According to r2SCAN, tetragonal LaOCl(001) in P4/nmm, No. 129 (Cl-terminated, with La beneath) has an outward shift δz of outer Cl atoms with respect to mid-slab of 0.06 angstrom.

According to r2SCAN, monoclinic Pd₇Tb₃P₄(001) in C2/m, No. 12 (terminated by half a plane of Pd, with Pd and Tb beneath) has an outward shift δz of outer Pd atoms with respect to mid-slab of -0.21 angstrom.

According to r2SCAN, β-Bi₂O₃(110) (O-terminated, with Bi beneath) has an outward shift δz of outer O atoms with respect to mid-slab of -0.32 angstrom.

At the r2SCAN level, tetragonal CdMgS₂(112) in P-4m2, No. 115 (CdMgS2-terminated, with CdMgS2 beneath) shows an outward shift δz of outer S atoms with respect to mid-slab of 0.11 angstrom, an outward shift δz of outer Cd atoms with respect to mid-slab of -0.42 angstrom and an outward shift δz of outer Mg atoms with respect to mid-slab of -0.39 angstrom.

According to r2SCAN, the (10-10) surface of BaLaPt2Zn2 in P-3m1 (ending in Zn (out of PtZn) over Pt (out of PtZn) and BaLa) has an outward shift δz of outer Zn atoms with respect to mid-slab of -0.15 angstrom.

According to r2SCAN, antiperovskite SnMn₃N(111) (terminated by half a plane of N, with Mn₃Sn beneath) has an outward shift δz of outer N atoms with respect to mid-slab of -0.31 angstrom.

According to r2SCAN+rVV10, trigonal Cd₂SrSb₂(10-12) in P-3m1, No. 164 (Sb-terminated, with Cd beneath) has an outward shift δz of outer Sb atoms with respect to mid-slab of 0.15 angstrom.

According to r2SCAN+rVV10, monoclinic C₁₂H₆Li₂O₄(111) in P2₁/c, No. 14 (terminated by O (out of HC₃O), with 2 H, HC₃ (out of HC₃O) and H beneath) has an outward shift δz of outer O atoms with respect to mid-slab of -0.54 angstrom.

At the r2SCAN level, orthorhombic Ba₂Si₅N₈(100) in Pmn2₁, No. 31 (terminated by half a plane of Si₂N₄, with Ba₂Si₃N₄ beneath) shows an outward shift δz of outer Si atoms with respect to mid-slab of -0.28 angstrom.

At the r2SCAN level, the (0001) surface of Sc8C4N in R-3m (ending in half a plane of N over 3 Sc) shows an outward shift δz of outer N atoms with respect to mid-slab of -0.49 angstrom.

According to r2SCAN, the (110) surface of rock-salt TiN in Fm-3m (ending in half a plane of TiN over TiN) has an outward shift δz of outer Ti atoms with respect to mid-slab of -0.25 angstrom and an outward shift δz of outer N atoms with respect to mid-slab of -0.06 angstrom.

According to r2SCAN+rVV10, the (131) surface of Pb6Se5 in C2/m (ending in Pb over Pb4Se5) has an outward shift δz of outer Pb atoms with respect to mid-slab of -0.18 angstrom.

At the r2SCAN+rVV10 level, orthorhombic MgSrBaAsP(100) in Cmc2₁, No. 36 (MgSrBaAsP-terminated, with MgSrBaAsP beneath) shows an outward shift δz of outer Ba atoms with respect to mid-slab of -0.09 angstrom, an outward shift δz of outer Sr atoms with respect to mid-slab of -0.14 angstrom, an outward shift δz of outer Mg atoms with respect to mid-slab of -0.03 angstrom, an outward shift δz of outer As atoms with respect to mid-slab of 0.13 angstrom and an outward shift δz of outer P atoms with respect to mid-slab of -0.25 angstrom.

According to r2SCAN, C15 Ir₂Sc(110) in Fd-3m, No. 227 (terminated by half a plane of Ir, with ScIr beneath) has an outward shift δz of outer Ir atoms with respect to mid-slab of -0.22 angstrom.

According to r2SCAN, monoclinic FeAsS(100) in P2₁/c, No. 14 (As-terminated, with Fe beneath) has an outward shift δz of outer As atoms with respect to mid-slab of -0.08 angstrom.

According to r2SCAN, orthorhombic CdMg₃O₄(110) in Pmn2₁, No. 31 (CdO-terminated, with MgO beneath) has an outward shift δz of outer O atoms with respect to mid-slab of -0.10 angstrom and an outward shift δz of outer Cd atoms with respect to mid-slab of -0.15 angstrom.

According to r2SCAN, tetragonal VNbO₅(101) in P4/nmm, No. 129 (O-terminated, with O and O beneath) has an outward shift δz of outer O atoms with respect to mid-slab of 0.27 angstrom.

At the r2SCAN+rVV10 level, stannite-type CdCu₂SiTe₄(110) (terminated by half a plane of Cu, with Te beneath) shows an outward shift δz of outer Cu atoms with respect to mid-slab of -0.71 angstrom.

According to r2SCAN, the (10-14) surface of CaZn(CO3)2 in R-3 (ending in O over O and C) has an outward shift δz of outer O atoms with respect to mid-slab of -0.14 angstrom.

According to r2SCAN, V-phase AlSc₂Si₂(110) (terminated by half a plane of Al, with Sc beneath) has an outward shift δz of outer Al atoms with respect to mid-slab of -0.17 angstrom.

At the r2SCAN+rVV10 level, rhombohedral SnBi₆Se₁₀(0001) in R-3m, No. 166 (Se-terminated, with Bi, Se, Bi, Se, Se, Bi, Se and Sn beneath) shows an outward shift δz of outer Se atoms with respect to mid-slab of 0.00 angstrom.

At the r2SCAN level, tetragonal Rh₂TbSi₂(001) in I4/mmm, No. 139 (terminated by half a plane of Tb, with Si beneath) shows an outward shift δz of outer Tb atoms with respect to mid-slab of -0.37 angstrom.

At the r2SCAN+rVV10 level, orthorhombic CsSeCN(001) in Pnma, No. 62 (Se-terminated, with Cs beneath) shows an outward shift δz of outer Se atoms with respect to mid-slab of -0.01 angstrom.

At the r2SCAN level, hexagonal AlMgLa₃S₇(10-10) in P6₃, No. 173 (S-terminated, with S and La beneath) shows an outward shift δz of outer S atoms with respect to mid-slab of -0.13 angstrom.